| crystal | space group | case | method | remark | result | measured |
|---|---|---|---|---|---|---|
| Tl$_{2}$Pb$_{2}$Se$_{3}$ | C2/m | - | PET-MAD-S 1.6 (machine-learned potential) | - | bulk modulus K 19 GPa | - |
| TiNb$_{2}$Mo$_{3}$(010) | Amm2 | 4.6 Å film | r2SCAN | - | calculated E$_{gap}$ 0.00 eV | - |
| Zr2Sn3S7Se3 | Cm | - | HSE06+D3 | - | average layer spacing d$_{avg}$ 6.189 Å | - |
| RbTiSe$_{2}$(001) | C2/c | 5.5 Å film | r2SCAN+rVV10 | - | EA 3.98 eV | - |
| In4HgTe3 | P2/c | - | r2SCAN | - | DOS within ~0.4 eV of E$_{F}$ 0.352 states/eV per atom | - |
| Pd$_{2}$AgSn$_{2}$ | P-3m1 | point defect Ga$_{Sn}$, 1 in 12 | r2SCAN | - | DOS within ~0.4 eV of E$_{F}$ 0.298 states/eV per atom | - |
| Zr2BN | Cmcm | (001) surface, 12.7 Å film | PBEsol | - | DOS within ~0.2 eV of E$_{F}$ 0.360 states/eV per atom | - |
| Nb$_{5}$Te$_{4}$(110) | I4/m | 7.3 Å film | r2SCAN+SOC | - | work function 3.78 eV | - |
| LiBaBi | P4/nmm | (100) surface, 7.5 Å film | r2SCAN | doubtful: it includes the strain energy of another functional's geometry | surface energy per unit area 0.58 J/m² | - |
| Pt3Al | P4/mbm | V substituting for Pt (site 1 of 3), 1 in 24 | r2SCAN | doubtful: the cell's symmetry or starting geometry may have kept it from a lower structure | a-axis lattice constant 5.512 Å; lattice constant c 7.741 Å; average distance from the dopant site to its 12 nearest neighbors 2.731 Å; atomic volume change ΔΩ/Ω$_{0}$ -0.306 % | - |
| Ir$_{6}$Al$_{2}$B | - | (111)-oriented slab, about 9 Å thick (on the ordered crystal's own axes), with Ga for the outermost Al | HSEsol | - | DOS within ~0.2 eV of E$_{F}$ 0.537 states/eV per atom | - |
| HfAuIn(11-20) | P-6m2 | 11.7 Å film | optB86b-vdW | - | work function 4.55 eV | - |
| Cu3Au-type PtNi$_{3}$ | - | - | PBEsol | - | a-axis lattice constant 3.601 Å | a = 3.65 Å (L1_2) |
| PdPt$_{3}$O$_{2}$Cl$_{4}$ | C2/m | - | r2SCAN | - | average bond length from Pd to its 2 closest atoms 2.036 Å; average bond length from Pt to its 2 closest atoms 2.033 Å | - |
| CaRh$_{2}$GeP(100) | I4mm | 8.0 Å film | r2SCAN+D3(BJ) | - | work function 4.01 eV | - |
| ZrGe$_{2}$O$_{6}$(10-10) | P-31m | 12.7 Å film | r2SCAN+rVV10 | - | surface energy per unit area 1.90 J/m² | - |